1. PtCo6Ge4 (P3m1): GGA-PBEsol lattice constant a 3.949 Å, lattice constant c 10.39 Å, density 9.927 g/cm³, mean distance to the nearest neighbour 2.340 Å, shortest distance from Co to its first shell of neighbours 2.281 Å, longest distance from Co to its first shell of neighbours 2.977 Å
2. MoV2CrO6 (R3): GGA-PBEsol lattice constant a 4.735 Å, lattice constant c 14.81 Å, density 5.992 g/cm³, mean distance to the nearest neighbour 1.947 Å, shortest distance from Cr to its first shell of neighbours 1.928 Å, longest distance from Cr to its first shell of neighbours 1.995 Å
3. Na2Li2CaBi2 (R-3m): r²SCAN lattice constant a 4.944 Å, lattice constant c 26.33 Å, density 4.628 g/cm³, mean distance to the nearest neighbour 3.050 Å
4. Mg3Au4Mn (I4/mmm), (001) biaxial strain, ε = +0.75%: GGA-PBEsol lattice constant a 4.593 Å, lattice constant c 12.78 Å, density 11.28 g/cm³, mean distance to the nearest neighbour 2.780 Å, shortest distance from Au to its first shell of neighbours 2.773 Å, longest distance from Au to its first shell of neighbours 3.283 Å
5. PtRhV2 (Cmmm): r²SCAN lattice constant a 5.405 Å, lattice constant b 7.536 Å, lattice constant c 2.698 Å, density 12.09 g/cm³, mean distance to the nearest neighbour 2.682 Å
6. HgLi2GeS3Se (Cm): HSE lattice constant a 7.978 Å, lattice constant b 7.892 Å, lattice constant c 6.851 Å, density 4.351 g/cm³, mean distance to the nearest neighbour 2.329 Å
7. ZrTi2Se2Te4 (P3m1), (0001) biaxial strain, ε = +0.8%: r2SCAN+rVV10 lattice constant a 3.753 Å, lattice constant c 20.70 Å, density 5.624 g/cm³, mean distance to the nearest neighbour 2.773 Å, shortest distance from Ti to its first shell of neighbours 2.649 Å, longest distance from Ti to its first shell of neighbours 2.794 Å
8. AlGa2InAs4 (Pm), -1.5% [100] uniaxial strain: r²SCAN lattice constant a 6.966 Å, lattice constant b 4.109 Å, lattice constant c 7.074 Å, density 5.031 g/cm³, mean distance to the nearest neighbour 2.464 Å, shortest distance from Ga to its first shell of neighbours 2.437 Å
9. SnSe (I4/m), (001) biaxial strain, ε = +0.8%: HSE lattice constant a 11.96 Å, lattice constant c 3.917 Å, density 4.689 g/cm³, mean distance to the nearest neighbour 2.703 Å, shortest distance from Se to its first shell of neighbours 2.703 Å, longest distance from Se to its first shell of neighbours 3.295 Å [expt.: unstrained SnSe (orthorhombic distorted rock salt, Pnma): density = 6.18 g/cm³ (300 K)]
10. Cu3Ti2 (P4/nmm), (001) biaxial strain, ε = +1.2%: r²SCAN lattice constant a 3.155 Å, lattice constant c 13.77 Å, density 6.936 g/cm³, mean distance to the nearest neighbour 2.587 Å, shortest distance from Cu to its first shell of neighbours 2.551 Å, longest distance from Cu to its first shell of neighbours 3.155 Å [expt.: unstrained Cu3Ti2 (Cu3Ti2 type, P4/nmm): a = 3.14 Å]
11. Cu2BeGeS4 (C2): HSE lattice constant a 7.422 Å, lattice constant b 10.05 Å, lattice constant c 5.248 Å, density 4.047 g/cm³, mean distance to the nearest neighbour 2.177 Å
12. ScGaY4N6 (C2/m): HSE lattice constant a 5.849 Å, lattice constant b 9.950 Å, lattice constant c 5.849 Å, density 5.785 g/cm³, mean distance to the nearest neighbour 2.293 Å, β of the conventional cell 110.8 °